1. V2Cl3Br3 (P-62m), Cd substituting for V, 1 in 6: LDA (remark: doubtful: it includes the strain energy of another functional's geometry) substitution energy E$_{sub}$ 1.39 eV
2. FePdAl2 (P4/mmm): BEEF-vdW electronic density of states near the Fermi level (within about 0.2 eV) 0.259 states/eV per atom, average band velocity magnitude at E$_{F}$ 5.276 10⁵ m/s
3. titanium trialuminide, (111) thin film, about 9 Å thick, with Ir for the outermost Al: LDA work function Φ 4.80 eV
4. SrYAu2Zn2 (P-3m1): r2SCAN+SOC formation enthalpy -0.71 eV/atom